DFT results

| Formula | Symmetry | Functional | Result | expt. |
|---|---|---|---|---|
| SrLaPd2P2 | #164 | r2SCAN | permittivity at 633 nm (ε1) 4.2; permittivity at 633 nm (ε2) 8.2 | - |
| Rb4KNp3O12 | #139 | r2SCAN+U | electrons per atom (filled shells, Np 5f) 3.6; band centre from the valence band top (filled shells, Np 5f) -1.58 eV; electrons per atom (filled shells, O 2p) 4.6; band centre from the valence band top (filled shells, O 2p) -2.05 eV | - |
| ZnGa6Sn | #123 | r2SCAN | mean Bader charge (Zn) 0.09 e; mean Bader charge (Ga) -0.03 e; mean Bader charge (Sn) 0.08 e | - |
| Zn5In | #65 | r2SCAN | colour CIELAB (L*) 92; colour CIELAB (a*) 6; colour CIELAB (b*) 0.00; colour CIELAB (C*) 6 | - |
| iron distannide | #70 | r2SCAN | site moments (Fe) 2.66 μB | FeSn2 (C16 (CuAl2 type), I4/mcm): ordered moment = 1.64 μB (for Fe, 5 K) |
| La3GdO4Cl4 | #25 | r2SCAN | largest spin moment within a sphere 6.86 μB | - |
| ScRh6SiP3 | #174 | r2SCAN | field gradient Vzz (Sc) -0.66 ×10²¹ V/m²; field gradient's asymmetry (Sc) 0.00; quadrupole coupling size (Sc) 3.50 MHz; highest NQR line (Sc) 0.750 MHz; field gradient Vzz (Si) -0.29 ×10²¹ V/m²; field gradient's asymmetry (Si) 0.00 | - |
| Cs3NaZn2Cl8 | #164 | r2SCAN+rVV10 | electron density of states mass 0.43 m_e; effective density of conduction states at 300 K 7.1e+18 per cm³; distance to the next conduction band 0.88 eV; hole mass 7.3 m_e; hole density of states mass 8.8 m_e; effective density of valence states at 300 K 6.5e+20 per cm³ | - |
| NiCoFeF6 | #102 | r2SCAN+U | volume 11.7 Å³ per atom | - |
| ScVP | Pnma | r2SCAN | states at the Fermi level per eV per atom of its element (Sc 3d) 0.55; states at the Fermi level per eV per atom of its element (V 3d) 0.81; states at the Fermi level per eV per atom of its element (P 3p) 0.048 | - |
| CH4O2N2 | #19 | r2SCAN+rVV10 | electron density of states mass 3.9 m_e; effective density of conduction states at 300 K 1.9e+20 per cm³; distance to the next conduction band 0.00 eV; hole mass 4.4 m_e; hole density of states mass 6.5 m_e; effective density of valence states at 300 K 4.2e+20 per cm³ | - |
| Ce3Ni6Si2 | #229 | r2SCAN | plasma frequency 1.28 eV; rms Fermi velocity 0.99 ×10⁵ m/s; resistivity times mean free path 33.5 ×10⁻¹⁶ Ω m²; spin polarisation of current 80 % | - |